| crystal | case | functional | remark | thermochemical threshold energy at 0 K [eV] |
|---|---|---|---|---|
| the gas-phase dissociative ionization e⁻ + GeHF2 → GeHF⁺ + F + 2 e⁻ | - | CCSD(T)//ωB97X-D3(BJ) | not checked against measurements | 13.64 |
| gas-phase ion-pair formation e⁻ + SiHMe(OEt) → SiMe(OEt)⁺ + H⁻ + e⁻ | - | CCSD(T)//ωB97X-D3(BJ) | not checked against measurements | 9.41 |
| the gas-phase dissociative ionization e⁻ + MoOCl(NH2) → MoCl(NH2) + O⁺ + 2 e⁻ | - | B2GP-PLYP-D3(BJ)//ωB97X-D3(BJ) | not checked against measurements; a ground state's spin is unsure | 20.37 |
| gas-phase ion-pair formation e⁻ + Si(CH2tBu)(OMe)3 → Si(OMe)3⁻ + CH2tBu⁺ (rearranged) + e⁻ | - | ωB97M-V//ωB97X-D3(BJ) | not checked against measurements | 8.96 |
| gas-phase dissociative ionization e⁻ + AlMe(NEt2) → AlMe⁺ + NEt2 + 2 e⁻ | - | CCSD(T)//ωB97X-D3(BJ) | not checked against measurements | 10.21 |
| gas-phase dissociative ionization e⁻ + InCl2(OEt) → InCl2 + OEt⁺ (rearranged) + 2 e⁻ | - | ωB97M-V//ωB97X-D3(BJ) | not checked against measurements | 9.14 |
| gas-phase ion-pair formation e⁻ + SiMe2(nBu) → SiMe2⁻ + nBu⁺ (rearranged) + e⁻ | - | ωB97M-V//ωB97X-D3(BJ) | not checked against measurements | 9.05 |
| gas-phase dissociative ionization e⁻ + CuCl(NCMe) → CuCl⁺ + MeCN + 2 e⁻ | NCMe: acetonitrile | r2SCAN-D4//ωB97X-D3(BJ) | not checked against measurements | 11.92 |
| gas-phase dissociative electron attachment e⁻ + TiF4(SMe2) → TiF3(SMe2)⁻ (as loosely held pieces) + F | - | r2SCAN-D4//ωB97X-D3(BJ) | not checked against measurements | 5.42 |
| the gas-phase dissociative ionization e⁻ + GaMe2(AsH3) → GaMe2⁺ + AsH3 + 2 e⁻ | - | B2GP-PLYP-D3(BJ)//ωB97X-D3(BJ) | not checked against measurements | 6.12 |
| gas-phase ion-pair formation e⁻ + AsCl2(NHtBu) → AsCl2⁻ + NHtBu⁺ (rearranged) + e⁻ | - | B2GP-PLYP-D3(BJ)//ωB97X-D3(BJ) | not checked against measurements; a ground state's spin is unsure | 6.07 |
| gas-phase dissociative ionization e⁻ + SnH(OMe) → SnH + OCH3⁺ (rearranged) + 2 e⁻ | - | ωB97M-V//ωB97X-D3(BJ) | not checked against measurements | 10.39 |
| the gas-phase dissociative ionization e⁻ + RhCp(CO)(CNMe) → RhCp(CNMe)⁺ + CO + 2 e⁻ | CNMe: methyl isocyanide | r2SCAN-D4//ωB97X-D3(BJ) | not checked against measurements | 8.59 |
| the gas-phase dissociative ionization e⁻ + AuF2 → AuF⁺ + F + 2 e⁻ | - | CCSD(T)//ωB97X-D3(BJ) | not checked against measurements | 13.84 |
| the gas-phase ion-pair formation e⁻ + Sc(OH)2 → Sc(OH)⁺ + OH⁻ + e⁻ | - | B2GP-PLYP-D3(BJ)//ωB97X-D3(BJ) | not checked against measurements | 9.77 |
| gas-phase dissociative electron attachment e⁻ + Ru(allyl)Br(CO) → Ru(allyl)Br⁻ + CO | - | r2SCAN-D4//ωB97X-D3(BJ) | not checked against measurements | 0.70 |
| gas-phase ion-pair formation e⁻ + ZnEt(NHMe) → Zn(NHMe)⁻ + C2H5⁺ + e⁻ | - | CCSD(T)//ωB97X-D3(BJ) | not checked against measurements | 9.92 |
| the gas-phase dissociative electron attachment e⁻ + GeMe2(SiH3) → GeMe2⁻ + SiH3 | - | B2GP-PLYP-D3(BJ)//ωB97X-D3(BJ) | not checked against measurements | 1.46 |
| gas-phase dissociative ionization e⁻ + ZrCl2(OEt) → ZrCl(OEt)⁺ + Cl + 2 e⁻ | - | ωB97M-V//ωB97X-D3(BJ) | not checked against measurements | 11.74 |
| gas-phase negative ion formation via e⁻ + CoH₂F → CoHF⁻ + H | - | PBE0-D3(BJ)//ωB97X-D3(BJ) | not checked against measurements; a ground state's spin is unsure; a species has a lower, rearranged form | -1.12 |
| reaction RhF₆(g) + e⁻ → RhF₅⁺(g) + F⁻(g) + e⁻ | - | B2GP-PLYP-D3(BJ)//ωB97X-D3(BJ) | not checked against measurements | 11.40 |
| gas-phase dissociative ionization e⁻ + MoCp(allyl)(CO)2 → MoCp(allyl)(CO) + CO⁺ + 2 e⁻ | - | r2SCAN-D4//ωB97X-D3(BJ) | not checked against measurements; a ground state's spin is unsure | 16.17 |
| gas-phase F⁺ formation via e⁻ + (CF₃)₂C=CH₂ → F⁺ + CF₃C(CF₂)CH₂ + 2e⁻ | parent molecule: hexafluoroisobutene | r2SCAN-D4//ωB97X-D3(BJ) | - | 22.13 |
| the gas-phase ion-pair formation e⁻ + BMe(NEt2) → B(NEt2)⁺ + CH3⁻ + e⁻ | - | B2GP-PLYP-D3(BJ)//ωB97X-D3(BJ) | not checked against measurements | 10.84 |
| electron-induced loss of a singly charged hydrogen cation from gas-phase CH₃CHFCH₃ leaving neutral CH₃CFCH₃ and 2 free electrons | parent molecule: 2-fluoropropane | PBE0-D3(BJ)//ωB97X-D3(BJ) | - | 17.56 |
| the gas-phase dissociative electron attachment e⁻ + SiF3(dmp) → SiF3 + dmp⁻ | dmp: 3-dimethylaminopropyl | r2SCAN-D4//ωB97X-D3(BJ) | not checked against measurements | 4.20 |
| reaction GeF₃Br(g) + e⁻ → GeF₂Br⁺(g) + F⁻(g) + e⁻ | - | PBE0-D3(BJ)//ωB97X-D3(BJ) | not checked against measurements | 10.98 |
| reaction HfHF₂(g) + e⁻ → HfF₂⁺(g) + H⁻(g) + e⁻ | - | PBE0-D3(BJ)//ωB97X-D3(BJ) | not checked against measurements | 9.98 |
| the gas-phase dissociative electron attachment e⁻ + PdBr → Pd + Br⁻ | - | PBE0-D3(BJ)//ωB97X-D3(BJ) | not checked against measurements | -0.72 |
| the gas-phase ion-pair formation e⁻ + Cu(CO)2 → Cu(CO)⁻ (as loosely held pieces) + CO⁺ + e⁻ | - | ωB97M-V//ωB97X-D3(BJ) | not checked against measurements; a ground state's spin is unsure | 14.39 |
| gas-phase negative ion formation via e⁻ + SiCl₂(AsH₃) → SiCl(AsH₃) + Cl⁻ | - | r2SCAN-D4//ωB97X-D3(BJ) | not checked against measurements | 0.55 |
| gas-phase dissociative ionization e⁻ + MoO(Me-amd) → MoO + Me-amd⁺ (rearranged) + 2 e⁻ | Me-amd: N,N'-dimethylacetamidinato | CCSD(T)//ωB97X-D3(BJ) | not checked against measurements; some of this molecule's thresholds have a large triples correction | 12.94 |